DFT results

ZrRh$_{2}$Au [P4/mmm]
functional: DFT (r2SCAN)
shear modulus: 99 GPa
Young's modulus: 256 GPa

Ti$_{4}$N [C2/m]
functional: DFT (r2SCAN)
shear modulus: 91 GPa
Young's modulus: 228 GPa

ZnCN$_{2}$ [R-3m]
functional: DFT (r2SCAN)
shear modulus: 34 GPa
Young's modulus: 93 GPa

Na$_{3}$GdI$_{3}$Br$_{3}$ [R3]
functional: r2SCAN+rVV10
shear modulus: 9 GPa
Young's modulus: 21 GPa